diamond cubic Si (Fd-3m), interstitial Cd, charge +1, spin 1/2, about Td symmetry, nucleus: Si with 4 Si at 2.36 Å, 7.08 Å from the atom with the most spin, mean of 4 alike
functional: r²SCAN on HSE06 geometries
remark: this charge is never the stable one; probably depends on the cell's size
net spin on the atom (in its Voronoi cell): 0.001 electrons

4H-carborundum, (Hᵢ + Hᵢ) complex, 4H polytype, charge -1, spin 1/2, about C1 symmetry, nucleus: Si with 1 H at 1.81 Å and 4 C at 1.89 to 1.94 Å, 3.88 Å from the atom with the most spin
functional: PBEsol on HSE06 geometries
remark: this charge is never the stable one
net spin on the atom (in its Voronoi cell): 0.026 electrons